First-principles data

crystal, case, functional, remark, electronic contribution to the permittivity along a, high-frequency dielectric constant along b, electronic (ion-clamped) permittivity along c
rocksalt MgO with 2 Mg replaced by Be in a supercell of 16 formula units, "lowest arrangement found, stress-free, space group Cc, pseudocubic axes a ≤ b ≤ c", LDA, the same calculation in PBEsol on the r2SCAN+rVV10 structure missed its lab check, 3.15, 3.15, 3.13
Al-substituted perovskite CaTiO3 (1 Al_Ti + 1 H_i per 8 f.u.), "lowest arrangement found, stress-free, space group P1, pseudocubic axes a ≤ b ≤ c", GGA-PBEsol, the same calculation in PBEsol on the r2SCAN+rVV10 structure missed its lab check, 5.76, 5.81, 5.73
rutile TiO2 with 2 Sc for Ti and 2 Ta for Ti in 8 formula units, "lowest arrangement found, stress-free, space group Imma, the ideal rutile cell's axes a ≤ b", PBEsol on r2SCAN+rVV10 geometries, this method missed its lab check, 6.02, 6.02, 7.00
perovskite SrTiO3 with 2 N for O and 1 O vacancy in 4 formula units, "lowest arrangement found, stress-free, space group P1, pseudocubic axes a ≤ b ≤ c", LDA, the same calculation in PBEsol on the r2SCAN+rVV10 structure missed its lab check, 6.06, 6.53, 6.28